DFT (r2SCAN) gives tetragonal Pt5GaSi (No. 123) a density ρ of 16.76 g/cm^3, a cohesive energy (E_coh) of 5.71 eV/atom and a density of states at the Fermi level of 0.45 per eV per atom.